First-principles data

- CdSe (0001̄) with a TiN overlayer: r2SCAN with HSE06 band edges (remark: this method failed a lab check: a barrier's change between two contacts on one III–V crystal; this method failed a lab check: a barrier's change between two nitrides or other such compounds on Si or Ge) n-type Schottky barrier height 0.663 eV, p-type Schottky barrier height 0.752 eV
- P63/mmc Mo2GaC(0001) on P42/mnm SnO2(100): r2SCAN+rVV10 shortest interfacial contact distance 1.94 Å, interface dipole potential -1.27 eV